DFT results

We ran PBE on Ac2AgAu (space group Fm-3m) and found that its ρ<sub>calc</sub> is 10.32 g/cm^3, its E<sub>compound</sub> − E<sub>competing</sub> phases is 27 meV per atom, its cohesive energy is 3.76 eV/atom and its density of states at the Fermi energy is 0.64 per eV per atom. When Hg<sub>4</sub>SiO<sub>4</sub> (space group I4<sub>1</sub>/a) is calculated with r2SCAN+rVV10, the net magnetization is 0.00 μB per atom. When Pb<sub>4</sub>OF<sub>6</sub> (space group P-43m) is calculated with r2SCAN, the V/N is 18.8 Å^3/atom. When In<sub>4</sub>PAs<sub>3</sub>/Al<sub>3</sub>GaSb<sub>4</sub> (cation first, ε = −1% in Al<sub>3</sub>GaSb<sub>4</sub>) is calculated with PBEsol, the barrier strain magnitude is 0.833 %.